First-principles data

* K2AlF6, (10-10) film, ~10 Å thick, indexed on the ordered crystal's axes, outermost K replaced by Rb: WC (remark: doubtful) work function 6.87 eV
* AuCu3In [Imma], (001) surface, 19.1 Å film: PBEsol work function 4.41 eV
* Ti2Rh3Cu, (10-10) film, ~7 Å slab cut parallel to {211} of the cubic parent structure, with Au occupying the outermost Cu sites: BEEF-vdW work function 4.46 eV
* Co3NiCu2 [P-6m2], (11-20) surface, 4.9 Å film: HISS work function 4.32 eV
* YbPd2Si [Pnma], (010) surface, 10.3 Å film: optPBE-vdW work function 4.05 eV
* CaIrSn, (100) film, ~11 Å thick, indexed on the ordered crystal's axes, outermost Ca replaced by La: rVV10 work function 3.34 eV
* orthorhombic CoPt2Cu4 [Immm, No. 71], (100) facet, 4.0 Å thick: PBEsol work function 4.85 eV
* hexagonal Ba2Zn2SiSn [P-6m2, No. 187], (11-20) facet, 6.7 Å thick: LDA work function 2.95 eV
* hexagonal Ti4AuGaC2 [P-6m2, No. 187], (11-20) facet, 7.6 Å thick: HSE06 work function 3.40 eV
* Pt5Zn4Ga [P4/mmm], (101) surface, 11.2 Å film: HISS work function 4.81 eV
* IrNiSi [F-43m], (110) surface, 3.8 Å film: PBEsol work function 5.24 eV
* rhombohedral YSc2N [R-3m, No. 166], (11-20) facet, 4.9 Å thick: r²SCAN work function 3.12 eV